| Compound | Space group | Case | Theory | Remark | Result |
|---|---|---|---|---|---|
| Hf-Ni-Cu-In compound HfNiCuIn | P-3m1, trigonal | - | DFT-PBEsol | - | density of states N(E) averaged over approximately EF ± 0.4 eV 0.525 states/eV per atom |
| Ni-Al-Sn compound NiAlSn | F-43m, cubic | neutral Sn antisite on the Ni site, 24-atom cell, from the pure elements | PET-OMat-S (machine-learned potential) | - | formation energy E_f 2.82 eV |
| Ti4AlSiC2 | P-6m2 | neutral C interstitial, 32-atom cell, from the pure elements | WC | doubtful: it includes the strain energy of another functional's geometry | formation energy E_f 1.08 eV |
| Sc2SiO5 | I41/amd | neutral Si vacancy, 32-atom cell, from the pure elements | DFT-PBEsol | - | formation energy E_f 16.03 eV |
| Cs-Ga compound Cs2Ga3 | I4/mmm, tetragonal | (101) facet, 17.3 Å film | PET-MAD-S 1.6 (machine-learned potential) | - | surface energy γ 0.17 J m-2 |
| Au-In compound Au2In3 | P6_3/mmc, hexagonal | (0001) facet, 19.9 Å film | vdW-DF | - | computed energy band gap 0.00 eV |
| Ir4BiAs3S4 | R3 | - | DFT-HSE06 | - | Debye temperature (elastic) 414.9 K |
| CsBr3 | Pnma | (010) surface, 9.8 Å film | SevenNet-0 (machine-learned potential) | - | surface energy γ 0.04 J m-2 |
| hafnium germanide Hf3Ge2 | P4/mbm, tetragonal | W dopant on a Ge site, 1 in 12 | DFT-HSE06 | - | density of states N(E) averaged over approximately EF ± 0.4 eV 0.448 states/eV per atom |
| SrCu3 | R-3m | Ag substituting for Cu (site 1 of 2), 16.7% Ag | DFT-r2SCAN | - | density of states N(E) averaged over approximately EF ± 0.4 eV 0.368 states/eV per atom |
| yttrium palladium boride Y2Pd6B | R-3m, rhombohedral | (0001) facet, 9.3 Å film | DFT-r2SCAN | - | WF 4.36 eV |
| scandium tantalum niobium carbide Sc3Ta2NbC6 | C2/m, monoclinic | (010) facet, 9.5 Å film | DFT-PBEsol | - | computed energy band gap 0.00 eV |
| ScIn2AlN4 | P3m1 | - | DFT-HSE06 | - | computed widest band gap in the vicinity of the Fermi level 1.958 eV; computed ε(lowest unoccupied) − ε(highest occupied) 1.958 eV |
| Pd4In3Al | P4/mmm | (110) surface, 8.9 Å film | HSE12 | - | density of states N(E) averaged over approximately EF ± 0.2 eV 0.286 states/eV per atom |
| WSnS3Se | Pmm2, orthorhombic | Ga dopant on a Sn site (next to 6 S), 12.5% Ga | rVV10 | doubtful: the k-mesh, or the interpolation on it, may be too coarse | length of lattice vector a 3.413 Å; cell length b 11.01 Å; cell length c 7.015 Å; mean distance between the dopant and its 6 nearest neighbours 2.879 Å; change in cell volume per atom -1.060 % |
| HgZn2S2Te | P3m1, trigonal | P dopant on a Te site (next to 4 Zn), 1 in 8 | r2SCAN+rVV10 | - | substitution energy 0.48 eV |
| Ga3AlPAs3 | P3m1, trigonal | (11-20) facet, 9.9 Å film | DFT-HSE06 | - | surface energy γ 0.64 J m-2 |
| lead tin sulfide Pb3SnS4 | Pmm2, orthorhombic | neutral Sn self-interstitial, 32-atom cell | DFT-PBEsol | - | computed ε(lowest unoccupied) − ε(highest occupied) 0.000 eV |
| Ag4CuIn | P3m1 | neutral Ag vacancy (site 4 of 4), 24-atom cell, from the pure elements | DFT-HSE06 | doubtful: it includes the strain energy of another functional's geometry | formation energy E_f 0.87 eV |
| francium potassium chromium oxide FrK2CrO4 | I-42m, tetragonal | (100) facet, 12.7 Å film | DFT-PBEsol | - | total magnetic moment per atom 0.12 μB/atom |
| W2Ir9Ni | P4/mmm | neutral Ir-on-Ni antisite, 48-atom cell, from the pure elements | r2SCAN+rVV10 | - | formation energy E_f 0.18 eV |
| B2 PdCu | Pm-3m | - | vdW-DF-C09 | - | density of states N(E) averaged over approximately EF ± 0.4 eV 1.058 states/eV per atom |
| Ba-Zn-Al compound Ba2ZnAl7 | P-4m2, tetragonal | - | DFT-PBEsol | - | density of states N(E) averaged over approximately EF ± 0.4 eV 0.302 states/eV per atom |
| Ga4Al3InAs6Sb2 | Cm, monoclinic | - | DFT-HSE06 | doubtful: it includes the strain energy of another functional's geometry | ΔEf -0.42 eV/atom |
| Hf-Ti-W compound HfTiW14 | Cmmm, orthorhombic | neutral W-site vacancy (site 2 of 6), 32-atom cell, from the pure elements | DFT-PBEsol | - | formation energy E_f 4.30 eV |
| cobalt palladium arsenide CoPdAs6 | C2/m, monoclinic | (110) facet, 8.9 Å film | DFT-HSE06 | doubtful: it includes the strain energy of another functional's geometry | surface energy γ 0.94 J m-2 |
| tin mercury sulfide SnHgS2 | P-1, triclinic | (010) facet, 10.4 Å film | DFT-r2SCAN | - | density of states N(E) averaged over approximately EF ± 0.2 eV 0.382 states/eV per atom |
| cobalt iodide CoI3 | C2/m, monoclinic | neutral Co-site vacancy, 32-atom cell | r2SCAN+rVV10 | - | average nearest-neighbor outward relaxation at the defect site 0.129 Å; maximum change in position of a host atom 0.159 Å |
| Zr-In-Ga compound ZrIn2Ga | P4/mmm, tetragonal | neutral In antisite on the Ga site, 32-atom cell, from the pure elements | MACE-MPA-0 (machine-learned potential) | - | formation energy E_f 0.34 eV |
| SrAgBiSe3 | P21/m | - | DFT (LDA) | doubtful: it includes the strain energy of another functional's geometry | ΔEf -0.83 eV/atom |
| WC-type molybdenum phosphide | - | F dopant on a P site, 25% F | TM | - | density of states N(E) averaged over approximately EF ± 0.4 eV 0.524 states/eV per atom |
| W2TiMoTe8 | P-6m2 | neutral O interstitial, 36-atom cell | DFT-HSE06 | - | density of states N(E) averaged over approximately EF ± 0.4 eV 0.156 states/eV per atom |